When Mg3PN (I4/mcm) is calculated with r2SCAN+rVV10, the magnetic moment is 0.00 Bohr magnetons per atom.
We ran r2SCAN meta-GGA on cubic CsPbCl3 (Pm-3m) and found that its formation energy from the elements is -1.77 eV atom⁻¹.